Within r²SCAN+D3(BJ), a sheet of CuSe in P4/nmm (1 layer) is found to have a vacuum work function of 5.89 eV.

Within HSE06, γ-MgH$_2$ is found to have a calculated largest gap near E$_F$ of 4.797 eV and a calculated electronic gap between occupied and empty levels of 4.797 eV.

Within LDA, ordered Ta$_{0.5}$Nb$_{0.5}$As$_{0.25}$P$_{0.75}$ in C2 is found to have a DOS within ~0.4 eV of E$_F$ of 0.222 states/eV per atom.

Within PBE, the ordered Sn$_{0.5}$Ge$_{0.5}$O$_2$ (0 1 0) surface in Pmn2$_1$ (film 9.3 angstroms in thickness) is found to have a valence band maximum below the vacuum level of 8.05 eV.

the HfPtGe$_2$ (1 0 0) surface in Pmn2$_1$ (film 3.9 angstroms in thickness) was studied in PBEsol, where its valence band maximum below the vacuum level equals 4.10 eV.

AlInGa2SbAs3 in Pm was studied in revPBE+D3(BJ), where its directionally averaged hole effective mass (harmonic mean) equals 0.092 m₀ and its alloy formation enthalpy from the Pm parent compounds AlInGa$_2$Sb$_4$ and AlInGa$_2$As$_4$ equals 3.091 meV/atom.

Within PBE, CuIrO$_3$ in R$\bar{3}$c is found to have a calculated band gap E$_g$ of 0.00 eV.

Within r2SCAN, the (0001) surface of rhombohedral Bi in R-3m (15.5 Å film) is found to have an average nearest-neighbour interatomic distance of 3.073 angstrom, an extent of the slab's atomic coordinates along the surface normal of 14.11 angstrom and a minimum atomic pair distance r$_{min}$ of 3.072 angstrom.

Within HSE06, the (110) surface of TaAs in I41md (4.9 Å film) (remark: doubtful) is found to have a vacuum work function of 4.56 eV.

Within PBE, a neutral interstitial hydrogen atom in ordered Zn$_{0.5}$Cd$_{0.5}$Al$_2$O$_4$ in F$\bar{4}$3m (28-atom host supercell) is found to have a calculated largest gap near E$_F$ of 2.845 eV and a calculated electronic gap between occupied and empty levels of 0.000 eV.

ordered Sn$_{0.25}$Ge$_{0.5}$Si$_{0.25}$O$_2$ in C2 was studied in r2SCAN (remark: doubtful: the cell and its end members may not have kept one structure), where its alloy formation enthalpy from the C2 parent compounds Ge$_3$SiO$_8$ and Sn$_3$SiO$_8$ equals 45.19 meV/atom.

Substitutional vanadium on the tantalum site (6-fold site) in Ta$_2$NbN$_3$ in P$\bar{6}$2c (dopant: V, 25%) was studied in r2SCAN, where its DOS within ~0.4 eV of E$_F$ equals 0.146 states/eV per atom.